| Compound | Symmetry | Case | Method | Remark | Nitrogen-14 hyperfine interaction tensor eigenvalue closest to zero [MHz] | ¹⁴N HFC principal value Aii (second largest in magnitude) [MHz] | ¹⁴N hyperfine A-tensor eigenvalue with the largest absolute value [MHz] | Core-polarization contribution to the ¹⁴N isotropic hyperfine coupling constant [MHz] |
|---|---|---|---|---|---|---|---|---|
| β-trisilicon tetranitride | - | (C_N–P_Si) defect complex, charge -1, spin 1/2, on the N site with 3 Si at a mean 1.74 Å, about Cs symmetry, nucleus: N with 2 Si at 1.68 to 1.71 Å and 1 P at 1.82 Å, 1.82 Å from the atom with the most spin, mean of 2 alike | DFT-HSE06 | this charge is never the stable one | 91.4 | 92.1 | 110 | -4.06 |
| wurtzite aluminium nitride | - | Al_i, charge +2, spin 1/2, about C3v symmetry, nucleus: N with 4 Al at 1.88 to 1.90 Å, 2.71 Å from the atom with the most spin, mean of 3 alike | DFT-HSE06 | this charge is never the stable one | 27.7 | 27.8 | 39.0 | -3.13 |
| 4H-SiC | P63mc | F on C's site next to interstitial N, 4H polytype, charge +1, spin 1/2, on the hexagonal site of C, about Cs symmetry, nucleus: N with 3 Si at 1.78 to 1.86 Å and 1 F at 1.96 Å, part of the defect and with the most spin | DFT-HSE06 | a lower, rearranged state exists | -2.05 | -2.26 | 111 | -38.4 |
| BN | F-43m | vacancy of N, charge 0, spin 1/2, about D2d symmetry, nucleus: N with 4 B at 1.53 to 1.56 Å, 1.53 Å from the atom with the most spin, mean of 8 alike | DFT-HSE06 | - | 5.30 | 5.35 | 8.13 | -0.47 |
| sinoite (disilicon dinitride oxide) | - | O_N, charge 0, spin 1/2, about C1 symmetry, nucleus: N with 3 Si at 1.71 to 1.75 Å, 1.75 Å from the atom with the most spin, mean of 2 alike | DFT-HSE06 | this charge is never the stable one | 20.7 | 20.8 | 29.7 | -2.38 |
| alpha-gallium(III) nitride | - | V_Ga, charge -2, spin 1/2, about Cs symmetry, nucleus: N with 4 Ga at 1.94 to 1.96 Å, 2.97 Å from the atom with the most spin, mean of 2 alike | DFT-HSE06 | - | 2.97 | 2.97 | 8.97 | -1.87 |
| baddeleyite-type hafnium dioxide | - | (Mg_Hf–N_O) defect complex, charge +2, spin 1/2, on the O site with 3 Hf at a mean 2.08 Å, about C1 symmetry, nucleus: N with 2 O at 1.31 to 1.36 Å, 1 Mg at 2.03 Å and 1 Hf at 2.61 Å, part of the defect and with the most spin | DFT-HSE06 | - | -4.41 | -6.46 | 98.7 | -33.7 |
| cubic yttrium(III) oxide | - | N_O, charge 0, spin 1/2, about C1 symmetry, nucleus: N with 4 Y at 2.29 to 2.42 Å, part of the defect and with the most spin | DFT-HSE06 | - | -23.3 | -24.0 | 84.0 | -36.6 |
| alpha-quartz silicon dioxide | - | (As_Si–N_O) defect complex, charge -1, spin 1/2, about C1 symmetry, nucleus: N with 1 Si at 1.64 Å and 1 As at 1.70 Å, part of the defect, 1.7 Å from the atom with the most spin | DFT-HSE06 | this charge is never the stable one | 2.25 | 2.64 | 20.9 | -5.44 |
| zinc-blende gallium(III) arsenide | F-43m | (N_As–V_Ga) defect complex, charge -1, spin 1, about Cs symmetry, nucleus: N with 3 Ga at 1.92 Å, part of the defect, 4.34 Å from the atom with the most spin | DFT-HSE06 | - | -0.06 | -0.24 | 0.43 | -0.28 |